DFT results

## La2AuZn2 (C2/m)
DFT-r2SCAN results
average QTAIM atomic volume of La: 25.4 Å3
average QTAIM atomic volume of Au: 28.1 Å3
average QTAIM atomic volume of Zn: 22.6 Å3

## Ta3Sb2S6 (P63/mcm)
DFT-r2SCAN results
average QTAIM atomic volume of Ta: 12.9 Å3
average QTAIM atomic volume of Sb: 34.5 Å3
average QTAIM atomic volume of S: 22.5 Å3

## Ba3Sr2In2 (R-3m)
DFT-r2SCAN results
average QTAIM atomic volume of Ba: 37.9 Å3
average QTAIM atomic volume of Sr: 26.1 Å3
average QTAIM atomic volume of In: 68.2 Å3

## Ca2Ir2Ge2C (C2/m)
DFT-r2SCAN results
average QTAIM atomic volume of Ca: 13.4 Å3
average QTAIM atomic volume of Ir: 22.9 Å3
average QTAIM atomic volume of Ge: 21.0 Å3
average QTAIM atomic volume of C: 12.7 Å3

## C14H18N2OS (P-1)
r2SCAN+rVV10 results
average QTAIM atomic volume of C: 9.1 Å3
average QTAIM atomic volume of H: 6.3 Å3
average QTAIM atomic volume of O: 17.8 Å3
average QTAIM atomic volume of N: 13.3 Å3
average QTAIM atomic volume of S: 31.2 Å3

## C10H22N4S2 (P21/c)
r2SCAN+rVV10 results
average QTAIM atomic volume of C: 9.4 Å3
average QTAIM atomic volume of H: 5.7 Å3
average QTAIM atomic volume of N: 13.9 Å3
average QTAIM atomic volume of S: 31.1 Å3

## Cr2Mn4Zn3N3 (C2/c)
DFT-r2SCAN results
average QTAIM atomic volume of Cr: 10.5 Å3
average QTAIM atomic volume of Mn: 10.8 Å3
average QTAIM atomic volume of Zn: 16.1 Å3
average QTAIM atomic volume of N: 9.9 Å3

## SrNiP2O7 (P21/c)
r2SCAN+U results
average QTAIM atomic volume of Sr: 16.7 Å3
average QTAIM atomic volume of Ni: 10.0 Å3
average QTAIM atomic volume of P: 2.8 Å3
average QTAIM atomic volume of O: 15.1 Å3